Experimentally, unstrained CdTe (zincblende, F-43m) has a hole mass of 0.63 m_e (300 K). According to DFT (PBE), zinc-blende cadmium(II) telluride (constrained to the HgTe lattice) has a hole effective mass (harmonic mean over directions) of 0.151 m₀.
At the DFT (PBE) level, Al2AsSb (F-43m) (-0.5% biaxial strain in the (001) plane) shows a hole effective mass (harmonic mean over directions) of 0.194 m₀.
According to PET-OMat-S (machine-learned potential), cubic AlRu2Mo (#225) (constrained to the NbRu2Al lattice) has a Hill-averaged shear modulus G_H of 57.49 GPa, a Young's modulus (Voigt–Reuss–Hill average) of 156.8 GPa, a C11 of 237.6 GPa, a C12 of 169.4 GPa, a C44 of 81.60 GPa and a ν_H of 0.364.
According to r²SCAN+D3(BJ), monoclinic ordered Ga1.5Al0.5BN3 (#8) has a cell length a of 14.38 angstrom, a b lattice parameter of 2.881 angstrom, a c-axis lattice parameter of 10.05 angstrom, a D_calc of 3.734 g/cm3, a nearest-neighbor distance averaged over all atoms of 1.648 angstrom and a conventional unit-cell parameter β of 133.1 degrees.